| formula | symmetry | case | functional | remark | formation energy per atom [eV per atom] |
|---|---|---|---|---|---|
| Bi3Be4Cs | P4/mmm | - | hybrid DFT (HSE06) | doubtful: it includes the strain energy of another functional's geometry | 0.21 |
| Cd2KGe2As3 | R-3m | - | r2SCAN-L | doubtful: it includes the strain energy of another functional's geometry | -0.04 |
| HgPb4SeTe4 | I4mm | - | PET-OMAD-S (machine-learned potential) | - | -0.31 |
| ZnCdO2 | Pmmn | - | DFT (r2SCAN) | doubtful: it includes the strain energy of another functional's geometry | -1.37 |
| Sn3Rh5 | Cmmm | - | PET-MAD-S 1.6 (machine-learned potential) | - | -0.40 |
| BaSbAsO6 | P-31m | - | DFT (LDA) | doubtful: it includes the strain energy of another functional's geometry | -1.99 |
| PdNa2Cl6 | R-3 | - | r2SCAN+D3(BJ) | - | -1.30 |
| Ag2BaSiSe4 | I-42m | - | mBEEF | - | -0.88 |
| Pb2Pd2Nd | I4/mmm | - | PET-OMat-S (machine-learned potential) | not the ground state | -0.39 |
| Al5PSb4 | I-4 | - | optB88-vdW | doubtful: it includes the strain energy of another functional's geometry | -0.34 |
| TiFePt2 | I4/mmm | - | hybrid DFT (HSE06) | - | -0.92 |
| Y2SrS3 | P-3m1 | started as P-3m1 (form 2) | PET-OMat-S (machine-learned potential) | - | -2.05 |